First-principles data

Formula & Space group & Case & Functional & Computed band gap [eV] \\
\hline
ordered AuIn0.5Ga0.5Te2 & #82 & at 8 GPa & HSEsol & 0.64 \\
Re2GaC & #160 & - & HSE06 & 0.00 \\
AlSiCN & #156 & - & DD-PBE0 & 4.60 \\
Sn2TiSe4S2 & #12 & - & HSE06+D3(BJ) & 0.52 \\
Ba2ScO3Cl & #129 & - & HSE06 & 4.95 \\
ScTaO4 & #119 & - & DD-PBE0 & 4.88 \\
Fe4Ir & #87 & +3% uniaxial strain along [110] & GAM & 0.00 \\
TiW5Al2C4 & #156 & - & HSE06 & 0.00 \\